compound  space group  functional  magnetic moment [μB per atom]
KGeWO5  C2/c  r2SCAN+U  0.00